Calculated properties

* Zr(Hf) substitutional point defect at the 180° domain wall with (010) wall plane in FE orthorhombic Pca2_1 HfO2, tetragonal pattern preserved, polar layers aligned, ε = +1% biaxial ⊥ polar axis, q = 0, site (0, 0, 0) in the non-polar parent cell, 53 Å² of wall per defect, O kept within its cation tetrahedron during wall motion: LDA on r2SCAN+rVV10 geometries (remark: not checked against measurements; may be far too low, as this method favours a form midway through the step) domain-wall step barrier through the defect, easier direction 0.211 eV, harder-direction activation barrier for a domain-wall step across the defect 0.241 eV, barrier to domain-wall motion in the defect-free reference, same wall area 0.255 eV